DFT results

Task: estimate the DFT (PBEsol) result for neutral V_Ag (site 2 of 2) in Ag2GeWSe6 (No. 146) (30-atom host supercell).
Answer: theoretical ε(lowest unoccupied) − ε(highest occupied) 0.000 eV